DFT results

1. wurtzite GaN in P63mc, Mn on Ga's site next to interstitial F, charge +2, spin 1/2, about Cs symmetry, nucleus: Ga with 4 N at 1.92 to 2.01 Å, 3.04 Å from the atom with the most spin, mean of 2 alike: hybrid DFT (HSE06) (remark: may be spin-contaminated; the isotropic part lacks core polarization) isotropic ⁶⁹Ga hyperfine coupling a 33.2 MHz, axial ⁶⁹Ga hyperfine coupling b (A∥ = a + 2b) 2.71 MHz